DFT results

Calculations on SrCaSi4 (strontium calcium silicide) (I-4m2, No. 119) with r²SCAN yield a volume-specific absorption cross-section σ_abs/V of a small sphere in H₂O (400–700 nm) of 22 μm²/μm³ and a volume-specific absorption cross-section σ_abs/V of a small sphere in H₂O (700–1350 nm) of 5.1 μm²/μm³.
Calculations on Sc2TiCu intermetallic (P4/mmm, No. 123) with r²SCAN yield a volume-specific absorption cross-section σ_abs/V of a small sphere in H₂O (400–700 nm) of 22 μm²/μm³ and a volume-specific absorption cross-section σ_abs/V of a small sphere in H₂O (700–1350 nm) of 5.3 μm²/μm³.